Simulation summary

Compound	Symmetry	Theory	Result
Mg<sub>3</sub>Zr<sub>12</sub>Ti	#123	DFT-r2SCAN	unscreened Drude plasma energy 2.50 eV; unscreened plasma energy (minimum over polarisation directions) 2.12 eV; lowest-energy plasmon 15.88 eV; localised surface plasmon Q factor (−ε<sub>1</sub>/ε<sub>2</sub>) for 633 nm light 0.28; fraction of incident sunlight absorbed by an opaque specimen 37 %; light transmittance τ<sub>v</sub> of a 10 nm layer 23 %
Pd<sub>8</sub>CuIn<sub>2</sub>	#12	DFT-r2SCAN	unscreened Drude plasma energy 4.57 eV; unscreened plasma energy (minimum over polarisation directions) 4.05 eV; localised surface plasmon Q factor (−ε<sub>1</sub>/ε<sub>2</sub>) for 633 nm light 0.43; fraction of incident sunlight absorbed by an opaque specimen 35 %; light transmittance τ<sub>v</sub> of a 10 nm layer 27 %; spectral width of the hyperbolic regime 0.00 eV